First-principles data

We ran PET-MAD-S 1.6 (machine-learned potential) on InGaN2 (space group P4/mmm) (on the lattice of InScN2) and found that its bulk modulus is 131 GPa.